Li<sub>3</sub>Mn<sub>2</sub>SnAs in Imma was studied in r²SCAN, where its mass per unit volume equals 4.30 g/cm³, its ΔE vs. competing phases equals 59 meV per atom and its atomization energy per atom equals 2.92 eV atom⁻¹.